Simulation summary

formula & symmetry & system & method & result \\
\hline
IrLuSn & P-62m, No. 189 & - & PET-OMAD-S (machine-learned potential) & volume 19.8 Å³/atom \\
Ce2S3 & Pnma & (010) surface, 7.9 Å film & DFT (PBEsol) & mean NN distance 2.691 Å; z_max − z_min of the slab's atomic positions 6.323 Å; minimum atomic pair distance r_min 2.642 Å \\